Calculated properties

| crystal | case | theory | remark | result |
|---|---|---|---|---|
| substrate-free ZrO2 film 8 cation layers thick, cut parallel to the (100) plane of the tetragonal P42/nmc crystal | indexed on a 3.6 × 3.6 × 5.2 Å cell, with 3 HCl taken up on each face per 37 Å² cell | one-shot HSE06 on r2SCAN+rVV10 orbitals and geometries | this method missed its lab check; some molecules are loosely bound and turn easily; sensitive to the arrangement of H; the k-mesh can miss a band edge | ionisation energy I from bulk E_v (mean of top and bottom faces) 9.27 eV |
| substrate-free Hf0.5Zr0.5O2 film 6 cation layers thick, cut parallel to the (001) plane of the tetragonal P42/nmc crystal | indexed on a 3.6 × 3.6 × 5.2 Å cell, Hf and Zr in alternate planes, in-plane lattice relaxed, with areas as cut, bare | HSE06 on r2SCAN+rVV10 geometries | not checked against measurements; the film left that phase as it relaxed, and what it became depends on the search; the k-mesh can miss a band edge | VBM depth below the mean vacuum level of the two faces 9.16 eV; E_ea averaged over the two sides 3.51 eV; calculated energy band gap (counting any surface states) 5.64 eV |
| free-standing HfO2 slab (parent phase: polar orthorhombic Pca21, orientation: (101), cation layers: 12) | polar axis c, with 1 × (F⁻ added on the positive face and O replaced by F on the negative face) per 36 Å² cell | one-shot HSE06 on r2SCAN+rVV10 orbitals and geometries | not checked against measurements; the k-mesh can miss a band edge | IE (positive polar face) 7.69 eV; IP on the negative side of the polarization 8.10 eV; E_vac − E_CBM at the positive polar face 2.37 eV; electron affinity of the negative polar surface 2.78 eV; calculated energy band gap (counting any surface states) 5.32 eV |